{"compound": "CrRu3", "space_group": "P-6m2, hexagonal", "system": "point defect W(Cr), 1 in every 9 substituted", "method": "DFT (r2SCAN)", "energy of substitution [eV]": -0.32}
{"compound": "VNi", "space_group": "P4/nmm, tetragonal", "method": "DFT (r2SCAN)", "unit-cell edge length a [Å]": 2.946, "c-axis lattice parameter [Å]": 5.437, "calculated density [g/cm³]": 7.717, "average nearest-neighbor distance [Å]": 2.423, "shortest nearest-neighbor distance [Å]": 2.423}
{"compound": "ordered Sn0.25Ge0.5Si0.25O2", "space_group": "P2/m, monoclinic", "system": "neutral point defect V(Si), 48 atoms per supercell", "method": "DFT (r2SCAN)", "mean radial shift ⟨Δr⟩ of the defect's first neighbours (negative if inward) [Å]": 0.201, "largest atomic shift in the host crystal [Å]": 0.297}
{"compound": "Be12Mo", "space_group": "I4/mmm", "system": "neutral Be vacancy (12-fold site), 52-atom cell, Mo-rich", "method": "MACE-MPA-0 (machine-learned potential)", "defect formation energy [eV]": 1.43}
{"compound": "ordered HfS0.25Se1.5Te0.25", "space_group": "Cm, monoclinic", "system": "neutral point defect Te(Se) (site 4 of 6), 36-atom cell, chemical potentials of the pure elements", "method": "PET-OMat-S (machine-learned potential)", "remark": "doubtful: it includes the strain energy of another functional's geometry", "defect formation energy [eV]": 0.87}
{"compound": "(100)-oriented ordered PbSe0.5Te0.5 surface", "space_group": "I4_1/amd, tetragonal", "system": "6.3-Å-thick slab", "method": "DFT (PBEsol)", "ionization potential (IP) [eV]": 4.39}
{"compound": "Ca2Pt3InGa4", "space_group": "P-4m2, tetragonal", "system": "neutral point defect V(Ga) (site 3 of 3), 30 atoms per supercell", "method": "r²SCAN+SOC", "DOS within ~0.4 eV of E_F [states/eV per atom]": 0.435}
{"compound": "CoPt8", "space_group": "I4/mmm, tetragonal", "method": "PBEsol+DMFT", "maximum dynamically screened moment of a d shell in the paramagnetic state [Bohr magnetons]": 1.765, "largest instantaneous d-shell magnetic moment [Bohr magnetons]": 1.989}
{"compound": "Ba4AgZn", "space_group": "P4/mmm, tetragonal", "method": "HISS", "DOS within ~0.4 eV of E_F [states/eV per atom]": 0.924, "polycrystalline shear modulus in the Voigt-Reuss-Hill approximation [GPa]": 9.31, "modulus of elasticity (Hill average) [GPa]": 22.95, "elastic stiffness constant C11 [GPa]": 31.42, "elastic stiffness constant C12 [GPa]": 6.63, "elastic stiffness constant C13 [GPa]": 6.51}
{"compound": "alpha-As2Te3", "space_group": "C2/m", "system": "Sc substituting for As (6-fold site), 1 in 12", "method": "r²SCAN+D3(BJ)", "unit-cell edge length a [Å]": 14.61, "b-axis length [Å]": 4.027, "c-axis lattice parameter [Å]": 10.03, "average nearest-neighbor distance at the 6-coordinate dopant site [Å]": 2.912, "relative change in volume per atom [%]": 0.522}
{"compound": "Mn2CoO6", "space_group": "P-31m, trigonal", "system": "2D sheet, 1L nanosheet", "method": "r²SCAN+D3(BJ)", "electron affinity (EA) [eV]": 7.62}
{"compound": "SrZrGe2O7", "space_group": "C2, monoclinic", "system": "point defect N(O) (site 3 of 4), 1 in every 21 substituted", "method": "hybrid DFT (HSE06)", "unit-cell edge length a [Å]": 7.202, "b-axis length [Å]": 8.960, "c-axis lattice parameter [Å]": 4.873, "d_avg (doped site to nearest atom) [Å]": 1.815, "relative change in volume per atom [%]": 0.752}
{"compound": "VPt12Pd3", "space_group": "P4/mmm, tetragonal", "system": "point defect Au(Pt) (site 3 of 5), 2.08% Au doping", "method": "DFT (r2SCAN)", "unit-cell edge length a [Å]": 3.917, "c-axis lattice parameter [Å]": 15.70, "average nearest-neighbor distance at the 12-coordinate dopant site [Å]": 2.813, "relative change in volume per atom [%]": 0.240}
{"compound": "NaC4N3", "space_group": "P-1, triclinic", "method": "GW (G0W0 from r²SCAN)", "calculated largest E_g near the Fermi energy [eV]": 6.994, "calculated occupied-unoccupied gap [eV]": 6.994}
{"compound": "Ca2Al2O5", "space_group": "Fmmm", "system": "In substituting for Al (4-fold site), 1 in 8", "method": "r²SCAN+D3(BJ)", "energy of substitution [eV]": 4.53}
{"compound": "Ag2ZnSiS4", "space_group": "Pmn21", "system": "(010) surface, 13.8 Å film", "method": "hybrid DFT (HSE06)", "surface energy per unit area [J/m²]": 0.19}
{"compound": "AgCu3Al6", "space_group": "P3m1, trigonal", "system": "point defect Sn(Al) (site 4 of 6), 1 in every 24 substituted", "method": "hybrid DFT (HSE06)", "DOS within ~0.4 eV of E_F [states/eV per atom]": 0.236}
{"compound": "(010)-oriented CuGe2As3 surface", "space_group": "Imm2, orthorhombic", "system": "17.7-Å-thick slab", "method": "hybrid DFT (HSE06)", "calculated band-gap energy [eV]": 0.00}
{"compound": "Mo3S3Br", "space_group": "R-3, rhombohedral", "system": "neutral point defect V(Br), 28-atom cell, chemical potentials of the pure elements", "method": "r²SCAN+SOC", "remark": "doubtful: it includes the strain energy of another functional's geometry", "defect formation energy [eV]": 3.20}
{"compound": "(110)-oriented V2MoSi surface", "space_group": "Ama2, orthorhombic", "system": "3.8-Å-thick slab", "method": "r²SCAN+D3(BJ)", "DOS within ~0.2 eV of E_F [states/eV per atom]": 0.976}
{"compound": "TiMo3S2Se6", "space_group": "Cm", "system": "As substituting for S (next to 3 Mo), 1 in 4", "method": "rVV10", "energy of substitution [eV]": 1.84}
{"compound": "(100)-oriented ordered Ga0.6Al0.4P0.8Sb0.2 surface", "space_group": "Imm2, orthorhombic", "system": "7.9-Å-thick slab", "method": "DFT (r2SCAN)", "ionization potential (IP) [eV]": 4.95}
{"compound": "BaAg2Ge2", "system": "(100) slab, ~9 Å thick, outermost Ag replaced by Cu", "method": "hybrid DFT (HSE06)", "calculated band-gap energy [eV]": 0.00}
{"compound": "Pb2RuBiO6", "space_group": "P2_1/c, monoclinic", "method": "r²SCAN+rVV10", "remark": "not the ground state", "largest atomic spin magnetic moment [Bohr magnetons]": 1.708}
{"compound": "CsV2S2O", "space_group": "P4/mmm, tetragonal", "method": "PBEsol+DMFT", "maximum dynamically screened moment of a d shell in the paramagnetic state [Bohr magnetons]": 2.150, "largest instantaneous d-shell magnetic moment [Bohr magnetons]": 2.500}
{"compound": "PdSn", "space_group": "P63/mmc", "system": "(10-10) surface, 7.1 Å film", "method": "hybrid DFT (HSE06)", "DOS within ~0.2 eV of E_F [states/eV per atom]": 0.379}
{"compound": "Rb2ZnP2Se6", "space_group": "P-1, triclinic", "system": "point defect Cl(Se) (site 5 of 6), 1 in every 24 substituted", "method": "DFT (r2SCAN)", "remark": "doubtful: it relaxed to a cell whose proportions differ from the given one's by over 8%", "energy of substitution [eV]": -0.10}
{"compound": "Ir2In3", "system": "(0001) slab, ca. 11 Å thick", "method": "optB88-vdW", "workfunction [eV]": 4.61}
{"compound": "LaPtSi2", "space_group": "C2/c", "system": "Ge substituting for Si (3-fold site), 1 in 16", "method": "DFT (r2SCAN)", "DOS within ~0.4 eV of E_F [states/eV per atom]": 0.344}
{"compound": "Sc2ZnVO6", "space_group": "P1, triclinic", "method": "DFT (r2SCAN)", "largest atomic spin magnetic moment [Bohr magnetons]": 0.801}
{"compound": "(101)-oriented Ir3Ga2Al surface", "space_group": "P4/mmm, tetragonal", "system": "8.6-Å-thick slab", "method": "hybrid DFT (HSE06)", "remark": "doubtful: it includes the strain energy of another functional's geometry", "surface energy per unit area [J/m²]": 2.24}
{"compound": "CsAsS3", "space_group": "Immm", "method": "DFT (r2SCAN)", "E_form [eV atom⁻¹]": -0.64}